First-principles data

HSE06 hybrid DFT run on monoclinic La10N2O4Se7S (Cm, No. 8) (remark: doubtful: it includes the strain energy of another functional's geometry) finished: ΔE_mix vs. C2/m La5NO2S4 and C2/m La5NO2Se4 = -5.145 meV per atom